Calculated properties

| Crystal | Space group | Theory | Result |
|---|---|---|---|
| KBaOsO$_4$ | I4mm | r2SCAN | atomic volume 14.8 Å³ per atom |
| CsAgCu$_2$Br$_4$ | I222 | r2SCAN+rVV10 | E(VB) − E(VB−1) 0.55 eV |
| BaYb2NiO5 | Immm | r2SCAN+U | electron effective mass 25.00 mₑ |
| CoPt$_5$Zn$_4$ | P4/mmm | r2SCAN | Co 3d electron count per atom (filled states) 7.6; band center ε_3d − E$_F$ of occupied Co states -2.71 eV; Pt 5d electron count per atom (filled states) 9.3; band center ε_5d − E$_F$ of occupied Pt states -3.43 eV; Zn 3d electron count per atom (filled states) 10; band center ε_3d − E$_F$ of occupied Zn states -7.40 eV |
| SrGa$_2$As$_2$ | P2/m | HSE06 | calculated smallest direct band-gap energy E$_g$,dir 0.83 eV; calculated fundamental gap including spin–orbit effects 0.82 eV |
| CaTiPt$_2$ | P4/mmm | r2SCAN | minimum titanium–platinum bond distance d$_{min}$ 2.68 Å; minimum calcium–platinum bond distance d$_{min}$ 3.14 Å |
| Ca$_3$Ti$_2$O$_7$ | Pbcn | r2SCAN | Ti 3d electron count per atom (filled states) 2.0; mean energy of the filled titanium 3d states measured from the valence band edge -2.99 eV; O 2p electron count per atom (filled states) 5.1; mean energy of the filled oxygen 2p states measured from the valence band edge -1.87 eV |
| YScRh$_4$Ga$_2$ | P4/mmm | r2SCAN | interband imaginary permittivity ε″ at 0.5 eV 57; interband imaginary permittivity ε″ at 0.75 eV 50; interband imaginary permittivity ε″ at 1 eV 40; interband imaginary permittivity ε″ at 1.25 eV 34; interband imaginary permittivity ε″ at 1.5 eV 28; interband imaginary permittivity ε″ at 2 eV 15 |
| LiCaGe$_2$ | Pnma | r2SCAN | avg. Bader vol. (Li) 3.8 Å^3; avg. Bader vol. (Ca) 14.9 Å^3; avg. Bader vol. (Ge) 32.6 Å^3 |
| MgVCoRu | F-43m | r2SCAN | net magnetic moment μ 0.00 μ_B/atom |
| Ti3Al | I4/mmm | r2SCAN | interband imaginary permittivity ε″ at 0.5 eV 61; interband imaginary permittivity ε″ at 0.75 eV 51; interband imaginary permittivity ε″ at 1 eV 41; interband imaginary permittivity ε″ at 1.25 eV 35; interband imaginary permittivity ε″ at 1.5 eV 29; interband imaginary permittivity ε″ at 2 eV 26 |
| CeNdN$_2$ | R-3m | r2SCAN | nitrogen electric field gradient (V$_{zz}$) 0.17 ×10²¹ V/m²; EFG asymmetry parameter η at the N site 0.00; modulus of the nitrogen nuclear quadrupole coupling e²Qq/h 0.086 MHz; highest NQR transition frequency for N 0.064 MHz |